DFT results

Crystal	Space group	Method	Density [g/cm3]	Energy relative to competing phases [meV atom⁻¹]
YHoCl6	F222	r²SCAN+rVV10	3.19	16